When Cl6MnPuRb (space group P-31c, trigonal) is calculated with HSE06 hybrid DFT, the theoretical Eg is 3.60 eV.
When Cu5MgPd6 (space group Immm, orthorhombic) is calculated with r2SCAN meta-GGA, the imaginary part of the dielectric constant due to interband transitions at 3 eV is 9.5 and the imaginary part of the dielectric constant due to interband transitions at 5 eV is 5.8.
We ran r2SCAN+U on beta-RbMnCl3·2H2O and found that its electron effective mass at 16° from the a axis is 0.42 m_e, its conduction-band effective mass at 19° from [1−11] is 0.47 m_e and its electron effective mass m* along a direction tilted 24° from the reciprocal axis b* is 0.50 m_e.
When C14H10BrN3O3S (space group P-1) is calculated with r2SCAN+rVV10, the distance between the nearest hydrogen and nitrogen atoms is 1.02 Å, the distance between the nearest carbon and hydrogen atoms is 1.08 Å, the distance between the nearest oxygen and nitrogen atoms is 1.22 Å, the distance between the nearest carbon and oxygen atoms is 1.23 Å, the distance between the nearest carbon and nitrogen atoms is 1.34 Å and the distance between nearest carbon atoms is 1.38 Å.